Simulation summary

[GFN1-xTB (tight binding)] Si5C (Cmc21), neutral Si vacancy (site 5 of 5), 60-atom cell: density of states N(E) averaged over approximately E_F ± 0.4 eV = 0.160 states/eV per atom
[GGA-PBEsol] La8Sn5P (I-4), neutral La vacancy (9-fold site), 28-atom cell: density of states N(E) averaged over approximately E_F ± 0.4 eV = 0.741 states/eV per atom
[r²SCAN] La2Ni4GeSi3 (P-4m2, #115), neutral La-site vacancy (V_La), 30-atom supercell, referenced to the pure elements: formation energy = 4.69 eV
[HSE] CaPdRuGe2 (I-4m2, #119), In-for-Pd substitution (In_Pd), 1/5 substitution: energy of substitution = 2.79 eV
[HSE] ErTiGe, (001) thin film, about 8 Å thick, with lanthanum in place of the outermost erbium: density of states N(E) averaged over approximately E_F ± 0.2 eV = 0.329 states/eV per atom, spin polarisation in the vicinity of the Fermi level = 17.00 %, maximum spin magnetic moment on a single atom = 0.763 μB
[HSE] Ca5Mg4Y (P4/mmm, #123), neutral Ca on the Mg site (Ca_Mg) (site 1 of 2), 40-site supercell: density of states N(E) averaged over approximately E_F ± 0.4 eV = 0.877 states/eV per atom
[OFR2] Hf3P (I-4, #82) (remark: doubtful: it includes the strain energy of another functional's geometry): E_form = -0.81 eV per atom
[mBEEF] chalcopyrite-type zinc germanium phosphide: E_form = -0.25 eV per atom; vs experimental value: formation enthalpy = -96.7 kJ/mol
[HSE] YMoN3 (Ama2), (100) surface, 3.7 Å film: specific surface energy = 1.09 J m⁻²
[HSE06@PBE] barium disulfide (BaS2) (C2/c, #15), (010) face, 7.0 Å thick: ionization energy = 4.03 eV
[HSE] BaIrCu (C2/m), (100) surface, 5.3 Å film: density of states N(E) averaged over approximately E_F ± 0.2 eV = 0.361 states/eV per atom
[HSE] L12 Fe3Ga, Bi-for-Ga substitution (Bi_Ga), 1/8 substitution: density of states N(E) averaged over approximately E_F ± 0.4 eV = 0.418 states/eV per atom, spin polarisation in the vicinity of the Fermi level = -36.73 %, total spin magnetic moment of the cell = 68.35 μB, maximum spin magnetic moment on a single atom = 3.069 μB